Computed values

When Pt3 Sn4 Sr2 Zn1 (space group P4̄m2) is calculated with DFT (r2SCAN), the R at λ = 450 nm is 48 %, the R at λ = 550 nm is 59 %, the R at λ = 633 nm is 59 % and the R at λ = 650 nm is 59 %.

When Pt2 Sc3 (space group R3̄) is calculated with DFT (r2SCAN), the R at λ = 450 nm is 40 %, the R at λ = 550 nm is 51 %, the R at λ = 633 nm is 57 % and the R at λ = 650 nm is 58 %.

We ran DFT (r2SCAN) on In1 Rh3 Sn2 Y3 (space group Amm2) and found that its R at λ = 450 nm is 50 %, its R at λ = 550 nm is 48 %, its R at λ = 633 nm is 45 % and its R at λ = 650 nm is 44 %.

When Ca1 La2 N1 (space group P3̄m1) is calculated with r2SCAN+rVV10, the R at λ = 450 nm is 34 %, the R at λ = 550 nm is 50 %, the R at λ = 633 nm is 57 % and the R at λ = 650 nm is 60 %.

We ran DFT (r2SCAN) on Ge5 Ir3 Sr2 (space group Ibam) and found that its R at λ = 450 nm is 42 %, its R at λ = 550 nm is 47 %, its R at λ = 633 nm is 48 % and its R at λ = 650 nm is 49 %.

When Al1 Pd8 Sb2 (space group C2/m) is calculated with DFT (r2SCAN), the R at λ = 450 nm is 50 %, the R at λ = 550 nm is 58 %, the R at λ = 633 nm is 60 % and the R at λ = 650 nm is 59 %.

We ran DFT (r2SCAN) on Sn3 Sr2 Zn6 (space group P6̄2m) and found that its R at λ = 450 nm is 60 %, its R at λ = 550 nm is 57 %, its R at λ = 633 nm is 50 % and its R at λ = 650 nm is 49 %.

We ran DFT (r2SCAN) on CaAg10Zn2 (space group Fmmm) and found that its R at λ = 450 nm is 80 %, its R at λ = 550 nm is 85 %, its R at λ = 633 nm is 86 % and its R at λ = 650 nm is 86 %.

We ran DFT (r2SCAN) on Co1 Nd1 Si1 (space group P4/nmm) and found that its R at λ = 450 nm is 37 %, its R at λ = 550 nm is 50 %, its R at λ = 633 nm is 47 % and its R at λ = 650 nm is 47 %.

We ran DFT (r2SCAN) on Ag3 Sr4 Zn1 (space group Pmm2) and found that its R at λ = 450 nm is 58 %, its R at λ = 550 nm is 65 %, its R at λ = 633 nm is 64 % and its R at λ = 650 nm is 64 %.

We ran DFT (r2SCAN) on C2 Sb1 Se1 Ti4 (space group P6̄m2) and found that its R at λ = 450 nm is 37 %, its R at λ = 550 nm is 49 %, its R at λ = 633 nm is 55 % and its R at λ = 650 nm is 56 %.

When Ga1 Pd1 Zr2 (space group Amm2) is calculated with DFT (r2SCAN), the R at λ = 450 nm is 45 %, the R at λ = 550 nm is 52 %, the R at λ = 633 nm is 53 % and the R at λ = 650 nm is 53 %.

When YHf2P3 (space group P-3m1) is calculated with DFT (r2SCAN), the R at λ = 450 nm is 34 %, the R at λ = 550 nm is 29 %, the R at λ = 633 nm is 30 % and the R at λ = 650 nm is 33 %.

We ran r2SCAN+rVV10 on Ge2 Ir1 Ni1 Sr2 (space group Ibam) and found that its R at λ = 450 nm is 30 %, its R at λ = 550 nm is 43 %, its R at λ = 633 nm is 52 % and its R at λ = 650 nm is 53 %.

When Ga1 Rh9 W2 (space group P4/mmm) is calculated with DFT (r2SCAN), the R at λ = 450 nm is 71 %, the R at λ = 550 nm is 69 %, the R at λ = 633 nm is 64 % and the R at λ = 650 nm is 63 %.

When In1 Pd1 Sc1 (space group P6̄2m) is calculated with DFT (r2SCAN), the R at λ = 450 nm is 46 %, the R at λ = 550 nm is 54 %, the R at λ = 633 nm is 62 % and the R at λ = 650 nm is 62 %.